DFT results

Calculations on a surface Ru atom (bonded to H and 9 Ru, and to C of the adsorbate; 0.1 Å above the adsorbate-free surface's top heavy atom) beside reacted HCOOH (split into CHO2 (on Ru) and H (on Ru)) on bare Ru(0001) (coverage 0.99 per nm²) with r²SCAN on r²SCAN+rVV10 geometries (remark: other products may be lower) yield a net Bader charge of the ruthenium atom in the ground state of 0.14 e and a Bader charge of Ru with the core hole (hole charge included) of -0.17 e. Calculations on NiSi(111), Ni/Si-terminated: Si2H6* → 2 SiH3* with RPBE//rev-vdW-DF2 (remark: the reactant is unbound in this method, so this means little) yield an activation barrier relative to the adsorbed reactant of 0.62 eV. With DFT-r2SCAN, we obtain for a freestanding (100) thin film (t = 1.14 nm) of Rh in Fm-3m (thickness of 6 atomic planes) (remark: this method missed its lab check on elements' work functions) a Φ of 5.09 eV. With DFT-HSE06, we obtain for Si_3≡Si• + H near the Al2O3/Si(001) interface (in the silicon, 0.9 Å away from interface 1 with Al2O3, top (001) face) (remark: one site in one model; a lower structure may be missing; this method missed its lab check) a passivation reaction energy ΔEr (products minus reactants, H2 molecules as the atom reservoir, EF at mid-gap of Si) of -0.89 eV. With optB88-vdW//rev-vdW-DF2, we obtain for Zn atom adsorbed on the Mo(110) surface (remark: the same calculation in rev-vdW-DF2 missed its lab check) an E_ads (negative if bound) of -1.45 eV and an E_f vs. bulk Zn of -0.40 eV. Calculations on a full inhibitor layer of hexanethiol (bound by HexSH + OH* → C6H13S* + H2O) on amorphous SiO2 surface bearing 4.1 OH groups per nm² (grafting density 3.4 molecules/nm², 1.45 nm² simulation cell) with rev-vdW-DF2//r²SCAN+rVV10 (remark: r2SCAN+rVV10 missed its lab check on layers' densities and losses; one patch of a glass that a learned potential made; the full layer is unfavourable at 200 °C and 100 Pa; the slab has a lower form; this layer may not form) yield an average reaction energy per molecule of 0.19 eV and a reaction energy for returning the most weakly bound molecule to the layer of 0.27 eV. Calculations on the electron-induced heterolytic cleavage SbHCl2 → SbHCl⁺ + Cl⁻ in the gas phase with PBE0-D3(BJ)//ωB97X-D3(BJ) (remark: not checked against measurements) yield a thermochemical threshold at 0 K of 8.28 eV. With rev-vdW-DF2, we obtain for adsorbed CH3N on the Mo–Si-terminated t-MoSi2(110) surface (t = tetragonal) a net Bader charge of the adsorbate of -1.36 e, an adsorbate-induced work function change, one adsorbate per 1.25 nm² of -0.31 eV and a largest harmonic frequency of the adsorbed species of 2992 cm⁻¹.